Calculated properties

YScInN3 (I4mm), +1.6% biaxial strain in the (001) plane; DFT-HSE06; calculated band gap: 1.77 eV
VTa2Nb2 (C2/m); DFT-HSE06; calculated band gap: 0.00 eV
K2NiF4-type rubidium tetrafluorozincate; HSEsol+SOC; calculated band gap: 6.73 eV
Ga4InAl2N7 (R3m); PET-MAD-S 1.6 (machine-learned potential); c44: 124.2 GPa; Poisson's ratio from the Hill-averaged bulk and shear moduli: 0.253; polycrystalline longitudinal elastic wave velocity vl: 8.010 km s⁻¹; S-wave velocity of the polycrystalline material: 4.605 km s⁻¹; Debye temperature derived from elastic moduli: 719.0 K
ZrPdIn (Cmcm); r²SCAN+D3(BJ)-ATM; density of states within about 0.2 eV of the Fermi energy: 0.585 states/eV per atom
RhNiAl2 (Cmmm); DFT-r2SCAN (remark: without LO-TO splitting); highest-frequency Γ mode without LO–TO splitting: 365 1/cm
La2Ru4Si3GeN2 (Amm2); DFT-r2SCAN; average Ge nearest-neighbor distance: 1.853 angstrom
Ba2Cu2Cd2S5 (C2/m), +2% uniaxial strain along [001], other dimensions held; DFT-r2SCAN (remark: without LO-TO splitting); highest-frequency Γ mode without LO–TO splitting: 293 1/cm